Calculated properties

rhombohedral Rb₄BeAs₂ (R3̄m); GGA-PBEsol (remark: without LO-TO splitting); highest Γ-point phonon frequency 767 cm-1
tetragonal Ag₂InGaTe₄ (I4̄2m); rSCAN (remark: doubtful: it includes the strain energy of another functional's geometry); heat of formation -0.3 eV per atom
CoSi (C2/m); r²SCAN; avg. NN distance at the Co site (4 neighbors) 2.300 Å
Ba3Ga2O6 (I4/mmm); GGA-PBEsol; lowest zone-centre optic mode frequency (negative when imaginary) 65.72 cm-1
monoclinic AsSeBr (P2₁/m); r2SCAN+D3(BJ); atomic volume 27 Å³/atom
CdSn2Se2Te (P3m1), -3% biaxial strain in the (0001) plane; HSE; calculated band gap Eg 0.0 eV
monoclinic Cu₅In (C2/m); PET-MAD-S 1.6 (machine-learned potential); atomic volume 13 Å³/atom
cubic ScNi₄Cu (F4̄3m); r2SCAN+rVV10; heat of formation -0.3 eV per atom
cubic AlB₃N₄ (P4̄3m); HSE; calculated Eg^dir 4.967 eV
tetragonal Rh₂Cu₃ (I4/mmm); PET-OMat-S (machine-learned potential); atomic volume 13 Å³/atom
cubic Mg₃ZnN (Pm3̄m); SevenNet-0 (machine-learned potential); vL (polycrystal) 5.093 km/s; vt (polycrystal) 2.588 km/s; Debye temperature from elastic wave velocities 339.9 K
PdInSb (P4/nmm); OFR2; DOS within ~0.2 eV of EF 0.419 states/eV per atom